Computed values

## Heusler ZrRu2Sn, neutral Vac_Sn, supercell size: 32 atoms, reference: pure elements
DFT (PBEsol) results
E_f: 5.5 eV

## Mg2IrAl3 intermetallic (R-3m, rhombohedral), neutral H_i, supercell size: 24 atoms, reference: pure elements
r2SCAN+SOC results
remark: doubtful: it includes the strain energy of another functional's geometry
E_f: 0.4 eV